Computed values

At the PBE0-D3(BJ)/SMD//B3LYP-D4 level, the transformation of SiF3(SiH2SiH3) plus H2O into SiF3(OH) plus Si2H6 under aqueous conditions (solutes in molecular (undissociated) form, 1 M in pure water, implicit solvation only) (remark: checked against only a few measurements) shows a reaction free energy at 25 °C of -99.9 kJ mol⁻¹.

According to r2SCAN, H_i at the Si3N4/Al0.25Ga0.75N interface for both polarities of Al0.25Ga0.75N (in amorphous Si3N4, 5.7 Å from interface 2 with N-face Al0.25Ga0.75N(000-1), bonded to 1 N in charge state +1 and to 1 Si in charge state -1) (remark: one site in one model; one charge is only metastable; its rebonding leaves an atom further out short of a bond; the defect moves or rebonds away from this site; the H stays a proton, with its electrons on the stack's own atoms; its depth differs with its charge; the same calculation in HSE06 missed its lab check) has a (0/-1) charge transition level above the VBM of Al0.25Ga0.75N of 0.29 eV.

According to optB88-vdW//rev-vdW-DF2, Ni(CH3N(CH3)CH2CHN(CH3)CH3)Cl2 adsorbed on the Al-terminated NiAl(100) surface (remark: the same calculation in rev-vdW-DF2 missed its lab check; some starts fell apart, so it may be short-lived) has a formation energy with Ni(s), CH4(g), NH3(g), HCl(g) and H2(g) as reference species of -0.28 eV.

According to r2SCAN, an O vacancy holding one H in amorphous Ga-Sn-Zn oxide (Ga:Sn:Zn = 1:2:4) (charge -1, with H bonded to Ga at 1.66 Å, Zn at 1.74 Å, and 2.61 Å from the nearest O) (remark: a learned potential made the glass; this method's wavenumbers just missed their lab check) has a top harmonic frequency among the H vibrations of 1623 cm⁻¹ and a net charge on H by Bader partitioning of -0.44 e.

At the level of a mean-field microkinetic model on rev-vdW-DF2 (worse than guessing on published processes), thermal ALD of Cu on the (111) surface of Cu from Cu(P(CH3)3)(C5H5), then O3 (doses: 10 Pa for 2 s then 100 Pa for 10 s, with 5 s purges) (remark: this model missed its lab check; the growth of metal is probably false, as such processes give oxides; the precursor already loosens a ligand as it lands; the model has no sink for the precursor's carbon, so any that stays limits growth; saturation is unsure, as dense layers rebuild the surface; no growth of Cu, with solid C favoured; that may be false, as this functional puts deposition too far uphill) shows a net number of Cu atoms deposited per unit area per cycle at 100 °C of 0.0079 atoms/nm².

At the r²SCAN+rVV10//rev-vdW-DF2 level, adsorbed Rh(C2H4)2(acac) on rhodium (211) carrying 7.9 NH/nm² (1.78 nm² cell, acac: acetylacetonate) (remark: the same calculation in rev-vdW-DF2 missed its lab check on clean surfaces; the slab's lower magnetic state isn't used; it binds differently on the clean surface) shows a change in adsorption energy relative to the clean surface (positive = weaker binding) of 1.81 eV.

According to BEEF-vdW on rev-vdW-DF2 geometries, an ordered monolayer of the thiol C10H5F17S (R-SH → RS* + H*, R = 1H,1H,2H,2H-perfluorodecyl, H* on a surface anion) on bare AlN(10-10) surface (surface density 2.16 molecules per nm², 1 in each cell) (remark: not checked against measurements) has a grafting energy per molecule from the vapour onto the ungrafted surface (favourable when negative) of -3.49 eV.

At the r2SCAN level, decohesion between adjacent (111) planes in TiSi2 [Fddd, no. 70] (C54 cell with b < a < c, bulk interplanar distance d = 0.93 Å at the cut, Si top layer on both cleavage surfaces) (remark: not checked against measurements; r2SCAN probably overstates the clean faces' magnetism) shows an ideal work of separation W_sep to create two unrelaxed surfaces of 4.38 J/m2, a σ_max of the rigid traction–separation curve of 29.1 GPa, a separation δ at maximum traction of 0.6 Å and a rigid W_sep per broken bond of 0.56 eV.

At the collision-limit rate theory on r²SCAN-D4//ωB97X-D3(BJ) level, the reaction of NiClF with HF to form NiF2 and HCl in the gas phase (remark: the same calculation in ωB97M-V missed its lab check on rates; no saddle was found, and the real rate may be far lower) shows a log10 rate constant (upper bound, cm3 molecule-1 s-1, 100 °C, high-P limit) of -16.5, a log10 rate constant (upper bound, cm3 molecule-1 s-1, 200 °C, high-P limit) of -14.9, a log10 rate constant (upper bound, cm3 molecule-1 s-1, 300 °C, high-P limit) of -13.9 and a log10 rate constant (upper bound, cm3 molecule-1 s-1, 400 °C, high-P limit) of -13.2.

According to r2SCAN, an Nb atom inserted into amorphous Ni55W45 (initial guess: largest voids, structure relaxed, mean across sites) (remark: this method missed its lab check; a learned potential made the glass; other atoms move most in some hops; single hops understate the barrier to diffusion) has a minimum single-hop barrier of 2.73 eV.

At the harmonic transition-state theory on optB88-vdW//rev-vdW-DF2 level, the reaction Ir(cod)(Cp)* + H* → Ir(cod)* + CpH* on Ir(100) (cod: 1,5-cyclooctadiene) (remark: the same calculation in rev-vdW-DF2 missed its lab check on barriers; the path may rise further; only an estimate, as no saddle converged) shows a log10 of the forward reaction rate per site in s⁻¹ at unit coverages and 200 °C of 8.1, a log10 of the forward reaction rate per site in s⁻¹ at unit coverages and 300 °C of 8.8, a log10 of the forward reaction rate per site in s⁻¹ at unit coverages and 400 °C of 9.3 and a 300 °C reverse rate constant per site at unit coverages, log10(k/s⁻¹) of -18.1.

At the r²SCAN+rVV10 level, the ligand transfer F* + AlCl(CH3)2 → Cl* + AlF(CH3)2, which hands Cl to a top Zr atom (originally bonded to 6 F) on β-ZrF4(-111) surface (1.80 nm^2 surface supercell) shows a ZPE correction to Ea (from the adsorbed state) of -0.01 eV, a change in zero-point energy from the separated reactants to the transition state of 0.04 eV, a ZPE correction to E_ads before reaction of 0.05 eV and a zero-point energy correction to the reaction energy, from separated reactants to separated products of 0.00 eV.